First-principles data

GaBNSb in P3m1, +1.2% biaxial strain in the (0001) plane / HISS / average DOS within approximately ±0.2 eV of the Fermi level: 0.081 states/eV per atom
W2GaC in R3m, -1.2% biaxial strain in the (0001) plane / rSCAN / average DOS within approximately ±0.2 eV of the Fermi level: 0.559 states/eV per atom / mean Fermi velocity ⟨v<sub>F</sub>⟩: 4.085 10⁵ m/s
Co<sub>2</sub>CaSi<sub>2</sub> in I4/mmm / TM / average DOS within approximately ±0.2 eV of the Fermi level: 0.386 states/eV per atom
ScGe in Cmcm, +3% shear strain between [001] and [100] / HISS / average DOS within approximately ±0.2 eV of the Fermi level: 0.365 states/eV per atom / mean Fermi velocity ⟨v<sub>F</sub>⟩: 6.211 10⁵ m/s / elastic strain energy: 5.854 meV atom⁻¹ / σ<sub>shear</sub>: 3.320 GPa
Sc<sub>2</sub>CuO in R3m, -1.5% biaxial strain in the (0001) plane / DFT (LDA) / average DOS within approximately ±0.2 eV of the Fermi level: 0.830 states/eV per atom / mean Fermi velocity ⟨v<sub>F</sub>⟩: 2.328 10⁵ m/s / elastic strain energy: 4.516 meV atom⁻¹ / mean in-plane stress σ<sub>∥</sub> (positive = tensile): -3.344 GPa
AlGa<sub>2</sub>Sr<sub>4</sub> in R-3m / BEEF-vdW / average DOS within approximately ±0.2 eV of the Fermi level: 0.870 states/eV per atom
B5N3As2 in Imm2 / DFT-PBEsol / average DOS within approximately ±0.2 eV of the Fermi level: 0.043 states/eV per atom / Hill-averaged shear modulus G<sub>H</sub>: 181.3 GPa / Young's modulus (Voigt–Reuss–Hill average): 425.5 GPa / Poisson's ratio from the Hill-averaged bulk and shear moduli: 0.173 / longitudinal sound speed in the polycrystalline material: 9.811 km/s / isotropic aggregate V<sub>S</sub>: 6.168 km/s
CuNiTe in F-43m, -1% biaxial strain in the (001) plane / rMS-RPBEl / average DOS within approximately ±0.2 eV of the Fermi level: 0.496 states/eV per atom / mean Fermi velocity ⟨v<sub>F</sub>⟩: 6.159 10⁵ m/s / elastic strain energy: 1.343 meV atom⁻¹ / mean in-plane stress σ<sub>∥</sub> (positive = tensile): -0.981 GPa
AuIrTa in Imm2 / DFT-r2SCAN / average DOS within approximately ±0.2 eV of the Fermi level: 0.457 states/eV per atom / mean Fermi velocity ⟨v<sub>F</sub>⟩: 5.010 10⁵ m/s / isotropically averaged Drude plasma energy: 4.584 eV / (ρλ)_avg over directions: 13.41 10⁻¹⁶ Ω m²
GaSiSb in P-3m1 / DFT (LDA) / average DOS within approximately ±0.2 eV of the Fermi level: 0.078 states/eV per atom / Hill-averaged shear modulus G<sub>H</sub>: 38.43 GPa / Young's modulus (Voigt–Reuss–Hill average): 96.11 GPa / elastic stiffness constant C<sub>11</sub>: 114.7 GPa / elastic stiffness constant C<sub>12</sub>: 40.95 GPa / elastic stiffness constant C<sub>13</sub>: 31.23 GPa
1T-NbSe<sub>2</sub>, at 8 GPa / MN12-SX / average DOS within approximately ±0.2 eV of the Fermi level: 0.403 states/eV per atom / mean Fermi velocity ⟨v<sub>F</sub>⟩: 6.598 10⁵ m/s
RuZnAs in P-62m / DFT (LDA) / average DOS within approximately ±0.2 eV of the Fermi level: 0.455 states/eV per atom